DFT results

AlBN2 (P-4m2), at p = 7.5 GPa by HSE -> calculated band gap 4.43 eV